First-principles data

- amorphous InGaZnO4 of low density (5.24 g/cm³), O atom (bonded to 3 Ga; 3.21 Å from the defect) at interstitial H (charge +1; as a hydroxyl; nearest metals Ga at 2.3 Å, Zn at 2.5 Å, In at 2.6 Å, Ga at 2.8 Å and Zn at 3.4 Å): LAK on r²SCAN geometries (remark: such values missed their lab check; a learned potential made the glass; includes a lasting rearrangement of the glass) C_Q(¹⁷O) 4.39 MHz